| crystal | space group | method | computed E_g [eV] |
|---|---|---|---|
| UBiTe | P4/nmm | r2SCAN | 0.00 |